Y2Pt3AlGe4 (P-4m2), Pb substituting for Ge (site 3 of 3), 1 in 16 by HSE06 → DOS within ~0.4 eV of EF 0.222 states/eV per atom
Mg1 Sr2 Zn1 (P4/mmm, tetragonal), (110) surface plane, 8.2 Å thin film by HSE06 → work function Φ 2.66 eV
Ge2 Sn1 (Imma, orthorhombic), (001) surface plane, H-passivated thin film, t = 12.0 Å by r²SCAN → film thickness t between the outermost non-hydrogen atom centers 10.84 Å, smallest separation between two non-hydrogen atoms 2.453 Å
MgScRhZn (F-43m), (110) surface, 9.0 Å film by PBEsol → surface energy per unit area 1.27 J/m^2
Ta2Te2Se (C2/m), sheet, 2 layers by HSE06+D3(BJ) → work function Φ 4.93 eV
Bi3 Ca2 (C2/m, monoclinic) by PBEsol → minimum optical phonon frequency ω_min at the Γ point (imaginary modes negative) 27.13 cm-1
Ge2 Ni1 Y1 Zn1 (I4̄m2, tetragonal) by r2SCAN+rVV10 → calculated energy gap 0.00 eV
Au1 Ba3 (R3̄m, rhombohedral) by r2SCAN+D4+SOC → DOS within ~0.2 eV of EF 1.035 states/eV per atom, average Fermi velocity 2.640 10⁵ m/s
Ag1 F6 Fr2 K1 (Fm3̄m, cubic), neutral F vacancy (V_F), 30-atom host supercell by r2SCAN+D4 → DOS within ~0.4 eV of EF 0.433 states/eV per atom
Al3 Ir2 Mn1 (P4/mmm, tetragonal), (110) surface plane, 8.3 Å thin film by mBEEF → total magnetic moment per atom 0.64 μ_B/atom
NiHf (P31m) by r²SCAN → DOS within ~0.4 eV of EF 0.820 states/eV per atom
Nb1 V5 W4 (P4/mmm, tetragonal), (110) surface plane, 8.6 Å thin film by MS-B86bl → work function Φ 4.64 eV
Mo4 Zr1, (100)-oriented film, approximately 7 Å thick, {210} in cubic notation, with tungsten replacing the outermost molybdenum by PBEsol → work function Φ 4.54 eV
Cs2MoOBr5 (I4mm) by AM05 → largest on-site spin moment 0.834 Bohr magnetons
L12 PdCu₃ (Pm3̄m, cubic), Nb atom occupying a Cu lattice site (Nb_Cu), on 1 of 24 sublattice sites by r²SCAN → lattice parameter a 3.692 Å, avg. dopant–NN distance (12 neighbors) 2.649 Å, volumetric strain based on volume per atom 1.674 %
Cu3 Si2 Sr1 (P6₃/mmc, hexagonal), (101̄0) surface plane, 3.5 Å thin film by optPBE-vdW → DOS within ~0.2 eV of EF 0.248 states/eV per atom